Simulation summary

We ran LDA on AP-stacked bilayer HfS2 along the sliding path from AbC AcB to AbC BaC (ε_xx = ε_yy = +2%, atomic planes listed from the bottom, A/B/C for anions and a/b/c for cations) (remark: not checked against measurements) and found that its lattice constant (fixed at the lone layer's with this strain) is 3.636 Å, its change in the electrostatic potential step (vacuum above minus below) is -81.7 mV, its switchable 2D polarization (half the magnitude of the change in the vertical dipole per area) is 0.362 pC/m, its sliding barrier is 10.93 meV per unit cell, its sliding barrier per area is 0.955 meV/Å² and its peak interlayer shear stress is 231 MPa.
We ran r²SCAN on monolayer Ga2Se3 in the α-In2Se3 structure (subjected to +4% biaxial strain, after structural optimization of a polar input geometry, tetracoordinate metal beneath hexacoordinate metal) (remark: not checked against measurements; another form is lower than the polar one) and found that its lattice constant is 3.945 Å, its thickness between its outer atomic planes is 6.15 Å, its height of the middle anion above the metals' mean is 0.381 Å, its out-of-plane 2D polarization (positive upward) is -10.03 pC/m, its electrostatic potential step (vacuum above minus below) is -1.133 V and its mean in-plane 2D stress (positive if tensile) is 4.46 N/m.
We ran r2SCAN+rVV10 on a 5-layer stack of WSe2 in AbA BcB CbC BaB AcA stacking (stacking sequence read from the bottom up, capital letters denote anions) and found that its lattice constant (fixed at the lone layer's) is 3.303 Å.
When a 5-layer stack of WS2 in AbA CaC AcA CaC AcA stacking (stacking sequence read from the bottom up, capital letters denote anions) is calculated with r2SCAN+rVV10, the lattice constant (fixed at the lone layer's) is 3.173 Å.
We ran LDA on a two-quintuple-layer α-In2Se3 slab (tetrahedral sides away from the van der Waals gap) during interlayer slip from AbBcA-BaCcB to AbBcA-CbAaC (ε_xx = ε_yy = -1%, atomic planes listed from the bottom, A/B/C for anions and a/b/c for cations) (remark: not checked against measurements; a layer's own planes slip at some shifts, so it may keep its form only by symmetry) and found that its lattice constant (fixed at the lone layer's with this strain) is 3.942 Å, its change in the electrostatic potential step (vacuum above minus below) is -76.4 mV, its switchable 2D polarization (half the magnitude of the change in the vertical dipole per area) is 0.338 pC/m and its peak interlayer shear stress is 381 MPa.
We ran rev-vdW-DF2 on a 7-layer stack of H-MoTe2 in AbA BcB CaC AbA BcB CaC AbA stacking (stacking sequence read from the bottom up, capital letters denote anions) (remark: not checked against measurements) and found that its lattice constant (fixed at the lone layer's) is 3.523 Å, its interlayer binding energy (per interface) is 22.88 meV/Å², its electrostatic potential step (vacuum above minus below) is -353.2 mV and its out-of-plane 2D polarization (positive upward) is -3.127 pC/m.
We ran optB86b-vdW on a 5-layer stack of BN in Ab Bc Ca Ac Ca stacking (sites lettered from the bottom, anions in capitals) (remark: not checked against measurements) and found that its lattice constant (fixed at the lone layer's) is 2.510 Å, its interlayer binding energy (per interface) is 25.44 meV/Å², its electrostatic potential step (vacuum above minus below) is 289.5 mV and its out-of-plane 2D polarization (positive upward) is 2.563 pC/m.
We ran rev-vdW-DF2 on a WSe2-on-MoSe2-on-WSe2 trilayer whose bottom, middle and top layers occupy AbA, BcB and CaC sites (bottom-up stacking notation, uppercase anions, strained into a commensurate 1×1 cell) (remark: not checked against measurements) and found that its lattice constant is 3.297 Å, its interlayer binding energy (per interface) is 22.54 meV/Å², its electrostatic potential step (vacuum above minus below) is -107.9 mV and its out-of-plane 2D polarization (positive upward) is -0.955 pC/m.
We ran rev-vdW-DF2 on AP-stacked bilayer ZrSe2 along the sliding path from AbC AcB to AbC BaC (1 GPa pressure applied perpendicular to the layers, first letter is the lowest site, anion sites in capitals) (remark: not checked against measurements) and found that its lattice constant (fixed at the lone layer's) is 3.768 Å, its change in the electrostatic potential step (vacuum above minus below) is -197.5 mV, its switchable 2D polarization (half the magnitude of the change in the vertical dipole per area) is 0.874 pC/m, its 2D elastic constant C11 of one layer is 67.3 N/m and its 2D elastic constant C12 of one layer is 12.7 N/m.
We ran r2SCAN+rVV10 on a bilayer of MoSSe (Se-Mo-S from the bottom) on WSe2 sliding from AbA BaB to AbA CbC stacking (bottom-up stacking notation, uppercase anions, strained into a commensurate 1×1 cell) (remark: not checked against measurements) and found that its lattice constant is 3.269 Å, its biaxial strain of the WSe2 layer is -1.04 %, its biaxial strain of the MoSSe (Se-Mo-S from the bottom) layer is 1.03 %, its magnitude of the electrostatic potential step across a lone MoSSe layer on this lattice is 0.732 V, its change in the electrostatic potential step (vacuum above minus below) is 9.3 mV and its switchable 2D polarization (half the magnitude of the change in the vertical dipole per area) is 0.041 pC/m.
We ran optB86b-vdW on multilayer MoS2 (layers: 5, stacking: AbA CaC AcA CaC AbA) (stacking sequence read from the bottom up, capital letters denote anions) (remark: not checked against measurements) and found that its lattice constant (fixed at the lone layer's) is 3.161 Å, its interlayer binding energy (per interface) is 25.28 meV/Å², its electrostatic potential step (vacuum above minus below) is 0.0 mV and its out-of-plane 2D polarization (positive upward) is 0.000 pC/m.
When an antiparallel bilayer of SnS2 on H-MoTe2 sliding from AbA BaC to AbA CbA stacking (sites lettered from the bottom, anions in capitals, strained to a common lattice) is calculated with rev-vdW-DF2 (remark: not checked against measurements), the lattice constant is 3.592 Å.
When a bilayer of α-In2Se3-type Ga2S3 (fourfold side up) on α-In2Se3-type Ga2S3 (fourfold side down) sliding from AbBcA BaCcB to AbBcA CbAaC stacking (sites lettered from the bottom, anions in capitals) is calculated with r2SCAN+rVV10 (remark: not checked against measurements), the lattice constant (fixed at the lone layer's) is 3.593 Å, the magnitude of the electrostatic potential step across a lone α-In2Se3-type Ga2S3 layer on this lattice is 1.596 V, the change in the electrostatic potential step (vacuum above minus below) is -43.8 mV, the switchable 2D polarization (half the magnitude of the change in the vertical dipole per area) is 0.194 pC/m, the interlayer binding energy is 16.74 meV/Å² and the 2D elastic constant C11 of one layer is 107.8 N/m.
We ran LDA on a sliding vdW homobilayer of InSe (0° twist, initial stacking AbbA BccB, final stacking AbbA CaaC) (0.5 GPa pressure applied perpendicular to the layers, first letter is the lowest site, anion sites in capitals) (remark: not checked against measurements) and found that its lattice constant (fixed at the lone layer's) is 3.951 Å, its change in the electrostatic potential step (vacuum above minus below) is 33.0 mV, its switchable 2D polarization (half the magnitude of the change in the vertical dipole per area) is 0.146 pC/m, its sliding barrier is 27.65 meV per unit cell, its sliding barrier per area is 2.045 meV/Å² and its peak interlayer shear stress is 457 MPa.
When MoS2 (bottom)/MoS2 (middle)/WS2 (top) in AbA CaC AbA registry (bottom-up stacking notation, uppercase anions, strained into a commensurate 1×1 cell) is calculated with optB86b-vdW (remark: not checked against measurements), the lattice constant is 3.164 Å, the interlayer binding energy (per interface) is 25.12 meV/Å², the electrostatic potential step (vacuum above minus below) is 37.1 mV and the out-of-plane 2D polarization (positive upward) is 0.328 pC/m.
When a 3-layer stack of MoSi2N4 in AbBcBbA CaAbAaC AbBcBbA stacking (sites lettered from the bottom, anions in capitals) is calculated with LDA (remark: not checked against measurements), the lattice constant (fixed at the lone layer's) is 2.878 Å, the electrostatic potential step (vacuum above minus below) is 0.0 mV and the out-of-plane 2D polarization (positive upward) is 0.000 pC/m.
We ran PBEsol on a single CuInP2S6-type layer of CuInP2S6 (P_up state at a biaxial strain of +4%, relaxed from a polar geometry) (remark: not checked against measurements) and found that its lattice constant is 6.290 Å, its thickness between its outer atomic planes is 3.32 Å, its out-of-plane 2D polarization (positive upward) is 4.030 pC/m, its electrostatic potential step (vacuum above minus below) is 0.455 V and its mean in-plane 2D stress (positive if tensile) is 2.79 N/m.
We ran optB86b-vdW on a MoSe2 multilayer made of 4 monolayers ordered AbA, BaB, AcA, CaC from bottom to top (stacking sequence read from the bottom up, capital letters denote anions) (remark: not checked against measurements) and found that its lattice constant (fixed at the lone layer's) is 3.291 Å, its interlayer binding energy (per interface) is 25.22 meV/Å², its electrostatic potential step (vacuum above minus below) is -52.4 mV and its out-of-plane 2D polarization (positive upward) is -0.464 pC/m.
We ran LDA on a 4-layer stack of GaS in AbbA BccB AbbA BccB stacking (stacking sequence read from the bottom up, capital letters denote anions) (remark: not checked against measurements) and found that its lattice constant (fixed at the lone layer's) is 3.532 Å, its electrostatic potential step (vacuum above minus below) is -22.8 mV and its out-of-plane 2D polarization (positive upward) is -0.202 pC/m.
We ran rev-vdW-DF2 on an antiparallel bilayer of HfS2 on ZrS2 sliding from AbC AcB to AbC BaC stacking (sites lettered from the bottom, anions in capitals, strained to a common lattice) (remark: not checked against measurements) and found that its lattice constant is 3.637 Å, its change in the electrostatic potential step (vacuum above minus below) is -95.7 mV and its switchable 2D polarization (half the magnitude of the change in the vertical dipole per area) is 0.424 pC/m.
We ran LDA on the SnS2-on-GaSe bilayer (parallel, AbbA BcA → AbbA CaB sliding) (bottom-up stacking notation, uppercase anions, strained into a commensurate 1×1 cell) (remark: not checked against measurements) and found that its lattice constant is 3.664 Å, its change in the electrostatic potential step (vacuum above minus below) is 109.5 mV, its switchable 2D polarization (half the magnitude of the change in the vertical dipole per area) is 0.485 pC/m, its sliding barrier (out of AbbA BcA stacking) is 22.66 meV per unit cell, its sliding barrier per area (out of AbbA BcA stacking) is 1.949 meV/Å² and its sliding barrier (out of AbbA CaB stacking) is 12.21 meV per unit cell.
We ran rev-vdW-DF2 on a bilayer of H-MoSTe (S-Mo-Te from the bottom) on MoSe2 sliding from AbA BaB to AbA CbC stacking (bottom-up stacking notation, uppercase anions, strained into a commensurate 1×1 cell) (remark: not checked against measurements) and found that its lattice constant is 3.317 Å, its change in the electrostatic potential step (vacuum above minus below) is -51.1 mV and its switchable 2D polarization (half the magnitude of the change in the vertical dipole per area) is 0.226 pC/m.
We ran r2SCAN+rVV10 on monolayer In2S3 in the α-In2Se3 structure (subjected to -1% biaxial strain, after structural optimization of a polar input geometry, tetracoordinate metal beneath hexacoordinate metal) (remark: not checked against measurements; another form is lower than the polar one) and found that its lattice constant is 3.831 Å, its thickness between its outer atomic planes is 6.41 Å, its height of the middle anion above the metals' mean is 0.371 Å, its out-of-plane 2D polarization (positive upward) is -14.67 pC/m, its electrostatic potential step (vacuum above minus below) is -1.657 V and its mean in-plane 2D stress (positive if tensile) is -1.25 N/m.